When ordered Cs0.75Na0.25I (space group Pm-3m, no. 221) is calculated with PBEsol (remark: doubtful: the cell and its end members may not have kept one structure), the energy of mixing from NaI and CsI in the Fm-3m structure is 66.83 meV/atom.
When CsNaI2 (space group P4/mmm) is calculated with LDA (remark: doubtful: the cell and its end members may not have kept one structure), the energy of mixing from NaI and CsI in the Fm-3m structure is 124.5 meV/atom.